First-principles data

compound  symmetry  case  theory  remark  result
MgSiP2  Pna21  O on P's site, site 4a at 0.05 0.61 0.36  r2SCAN with HSE06 band edges  -  transition level above valence band (+1/0) 1.14 eV; transition level below conduction band (+1/0) 1.40 eV; transition level above valence band (0/-1) 1.45 eV; transition level below conduction band (0/-1) 1.09 eV
Sc3Ga5O12  Ia-3d  H_{i} center  r2SCAN with HSE06 band edges  -  transition level above valence band (+1/-1) 4.26 eV; transition level below conduction band (+1/-1) 1.19 eV
Gd2C2BrCl  Cm  -  r2SCAN+rVV10  -  calculated band gap 0.00 eV
Si  -  B_{Si}–F_{i} center  HSE06  -  binding energy (positive if they attract) (Fermi level at the valence band's top) 0.64 eV; binding energy (positive if they attract) (Fermi level at mid-gap) 0.64 eV; binding energy (positive if they attract) (Fermi level at the conduction band's bottom) -0.04 eV; binding energy (positive if they attract) (between neutral defects) 1.78 eV
(01-11) CaZn2N2 surface  P-3m1  top layer N, then CaZn2, from the bulk band edges  r2SCAN  -  ionization energy 3.15 eV
Ge  -  Al_{Ge}–H_{i} center  r2SCAN  -  binding energy (positive if they attract) (Al_Ge(-1) + H_i(+1) → Al_Ge–H_i(0)) 0.65 eV
CdSe  P63mc  Ag_{Cd} center, 2b site (1/3, 2/3, 0.25)  r2SCAN+rVV10 with HSE06 band edges  further charges may be stable  transition level above valence band (0/-1) 0.72 eV; transition level below conduction band (0/-1) 0.84 eV
ZnAlAsSe  R3m  Si_{Al} center  DD-RSH-CAM  further charges may be stable  transition level above valence band (+1/0) 2.67 eV; transition level below conduction band (+1/0) 0.16 eV; transition level above valence band (0/-1) 2.72 eV; transition level below conduction band (0/-1) 0.11 eV